{"formula": "NaSnVO5", "sg": "C2/c", "xc": "DFT-r2SCAN", "electron DOS mass mde [m_e]": 1.3, "effective density of states in the conduction band at 300 K [cm⁻³]": 3.6e+19, "energy separation to the next conduction band [eV]": 0.75, "valence-band hole effective mass [m_e]": 6.4, "mdh* [m_e]": 7.5, "effective DOS Nv (T = 300 K) [cm⁻³]": 5.1e+20}